Computed values

- trigonal SnSeTe in P-3m1, in the unit cell of TiSeTe: r²SCAN+rVV10 (remark: without LO-TO splitting) highest zone-center phonon frequency 264 cm⁻¹
- trigonal TiSnPt3Se10 in P3m1, at 1.5 GPa: r²SCAN+D3(BJ) (remark: without LO-TO splitting) highest zone-center phonon frequency 287 cm⁻¹